First-principles data

In2Al3As3Sb2 [Imm2], +0.5% biaxial strain in the (001) plane by PET-OMat-S (machine-learned potential) -> volume per atom 28.5 Å³/atom
Ta2WCo5 [Pmmm], pressure: 8 GPa by GGA-PBEsol -> volume per atom 12.0 Å³/atom
CrPd9Au2 [I4/mmm], 56% unlike-species pairs, I4/mmm ordering by r2SCAN meta-GGA -> volume per atom 15.3 Å³/atom
ordered PbS0.75Te0.25 [C2/m], +0.75% uniaxial strain parallel to [100] by HSE06 hybrid DFT -> volume per atom 28.5 Å³/atom